Simulation summary

formula & space group & system & method & remark & result \\
\hline
HfTiO4 & I41/a & Nb on Hf's site & r2SCAN with HSE06 band edges & further charges may be stable & full width at half maximum of the emission band at room temperature for hole capture at charge 0 0.60 eV \\
Al₂Co₃Fe & P4/mmm & (100) surface, terminated by half a plane of Co, with FeAl₂ beneath & DFT-r2SCAN & - & Δz of surface Co (positive away from the slab center) 0.03 Å \\
AsIn₄P₃ & Amm2 & C_P, Wyckoff 4d, x = 0, y = 0.25, z = 0.62, most favourable chemical potentials for this defect & r2SCAN+rVV10 with HSE06 band edges & - & defect formation energy E^f for a mid-gap Fermi level 2.45 eV \\
O₁₁Se₂V₂ & C2/c & Ti_V & DFT-HSE06 & - & transition level ε(3+/2+) measured from the VBM 0.02 eV; transition level ε(3+/2+) measured down from the CBM 3.71 eV; transition level ε(2+/+) measured from the VBM 1.86 eV; transition level ε(2+/+) measured down from the CBM 1.88 eV; transition level ε(+/-) measured from the VBM 2.03 eV; transition level ε(+/-) measured down from the CBM 1.70 eV \\
SrAlF5 & P21/c & interstitial H & DFT-HSE06 & - & transition level ε(+/-) measured from the VBM 6.58 eV; transition level ε(+/-) measured down from the CBM 3.24 eV \\
Be₄SeTe₃ & P-4m2 & Beᵢ & DFT-HSE06 & further charges may be stable & transition level ε(2+/+) measured from the VBM 1.37 eV; transition level ε(2+/+) measured down from the CBM 1.26 eV; transition level ε(+/0) measured from the VBM 1.82 eV; transition level ε(+/0) measured down from the CBM 0.80 eV \\
HfO₂ & Pca2₁ & Mo_Hf & DD-RSH-CAM & further charges may be stable & full width at half maximum of the emission band at room temperature for hole capture at charge -1 0.75 eV \\
Y2O3 & - & Mg migration by the interstitial mechanism, bixbyite, charge +2 & RPA+ on HSE06's orbitals & this method missed its lab check & migration energy Em for 3D transport 1.07 eV \\